Simulation summary

Formula	Functional	Remark	Result
amorphous Si0.75Al0.25O0.768N0.738	r2SCAN+rVV10	a learned potential made the glass	mass density 2.84 g/cm³
amorphous Ga6Sb58Te30S6	r2SCAN+rVV10	a learned potential made the glass	mass density 5.842 g/cm³; Young's modulus E 28.437 GPa; average coordination number 2.893; bond length averaged over all bonds 2.829 Å; formation energy per atom (E_form) -0.013 eV atom⁻¹
amorphous Ti60Ta40 oxide	r2SCAN+rVV10	a learned potential made the glass	mass density 5.65 g/cm³
amorphous Hf0.85Sc0.08Si0.07O1.627N0.222	r2SCAN+rVV10	a learned potential made the glass	mass density 8.838 g/cm³; Young's modulus E 145.183 GPa; average cation coordination 6.163; bond length averaged over all bonds 2.094 Å; formation energy per atom (E_form) -3.417 eV atom⁻¹
amorphous In17Ge15Se68	r2SCAN+rVV10	a learned potential made the glass	mass density 4.77 g/cm³
amorphous Ge9Sb30Se61	r2SCAN+rVV10	a learned potential made the glass	mass density 4.97 g/cm³
amorphous Al0.55La0.23Mg0.22O1.249N0.094	r2SCAN+rVV10	a learned potential made the glass	mass density 4.07 g/cm³
amorphous Ge22Te56Se11S11	r2SCAN+rVV10	a learned potential made the glass	mass density 4.942 g/cm³; Young's modulus E 18.394 GPa; average coordination number 2.540; bond length averaged over all bonds 2.578 Å; formation energy per atom (E_form) -0.024 eV atom⁻¹
amorphous 33.1Lu2O3·62.1ZrO2·4.8Ta2O5	r2SCAN+rVV10	a learned potential made the glass	mass density 7.38 g/cm³
amorphous Al0.89Ba0.11O0.678N0.511	r2SCAN+rVV10	a learned potential made the glass	mass density 3.55 g/cm³
amorphous Ge22Sb43Te35	r2SCAN+rVV10	a learned potential made the glass	mass density 5.829 g/cm³; Young's modulus E 28.612 GPa; average coordination number 3.020; bond length averaged over all bonds 2.794 Å; formation energy per atom (E_form) 0.082 eV atom⁻¹
amorphous Si86Ti8Al6 oxynitride with 12% N	a learned potential	-	mass density 2.376 g/cm³; atomic number density 69.452 atoms/nm³; mean coordination of the cations 4.029
W65Si35 glass	r2SCAN	a learned potential made the glass	mass density 14.3 g/cm³
amorphous 63.8HfO2·29.8ZrO2·6.4Al2O3	r2SCAN+rVV10	a learned potential made the glass	mass density 7.85 g/cm³
amorphous 74HfO2·21ZrO2·5TiO2	r2SCAN+rVV10	a learned potential made the glass	mass density 8.473 g/cm³; Young's modulus E 150.167 GPa; average cation coordination 6.465; bond length averaged over all bonds 2.106 Å; formation energy per atom (E_form) -3.701 eV atom⁻¹
amorphous Ge14Te34Se30S22	r2SCAN+rVV10	a learned potential made the glass	mass density 4.45 g/cm³
Co73Ga12B15 glass	r2SCAN	a learned potential made the glass	mass density 8.41 g/cm³
Co42Fe39B10P9 glass	r2SCAN	a learned potential made the glass	mass density 7.72 g/cm³
amorphous La0.75Mg0.25O1.123N0.168	r2SCAN+rVV10	a learned potential made the glass	mass density 5.74 g/cm³
amorphous Mn60B31P9	r2SCAN	a learned potential made the glass	mass density 5.849 g/cm³; average coordination number 11.07; bond length averaged over all bonds 2.438 Å; formation energy per atom (E_form) -0.127 eV atom⁻¹
amorphous 87.6SnO2·12.4Al2O3	r2SCAN+rVV10	a learned potential made the glass	mass density 5.98 g/cm³
amorphous HfAl2O5	r2SCAN+rVV10	a learned potential made the glass	density 5.79 g/cm³
Co62Y8Si6P24 glass	r2SCAN	a learned potential made the glass	mass density 7.10 g/cm³
amorphous In12Si35Te53	r2SCAN+rVV10	a learned potential made the glass	mass density 4.56 g/cm³
amorphous Ti56Zr35Al9 oxide	r2SCAN+rVV10	a learned potential made the glass	mass density 4.47 g/cm³
amorphous Ge8Te80Se12	r2SCAN+rVV10	a learned potential made the glass	mass density 5.482 g/cm³; Young's modulus E 19.369 GPa; average coordination number 2.323; bond length averaged over all bonds 2.729 Å; formation energy per atom (E_form) 0.069 eV atom⁻¹
amorphous Ta71Hf21Nb8 oxide	r2SCAN+rVV10	a learned potential made the glass	mass density 7.692 g/cm³; Young's modulus E 95.355 GPa; average cation coordination 5.804; bond length averaged over all bonds 1.993 Å; formation energy per atom (E_form) -3.132 eV atom⁻¹
amorphous 70.1ZnO·29.9Ga2O3	r2SCAN+rVV10	a learned potential made the glass	mass density 5.30 g/cm³
amorphous Ti43Zr30Si27	r2SCAN	a learned potential made the glass	mass density 5.14 g/cm³
amorphous Co70Si13B12P5	r2SCAN	a learned potential made the glass	mass density 7.74 g/cm³
Ni55Co6B39 glass	r2SCAN	a learned potential made the glass	mass density 7.709 g/cm³; average coordination number 11.453; bond length averaged over all bonds 2.287 Å; formation energy per atom (E_form) -0.154 eV atom⁻¹
amorphous 57ZrO2·43SiO2	r2SCAN+rVV10	a learned potential made the glass	mass density 4.052 g/cm³; Young's modulus E 97.716 GPa; average cation coordination 5.280; bond length averaged over all bonds 1.968 Å; formation energy per atom (E_form) -3.323 eV atom⁻¹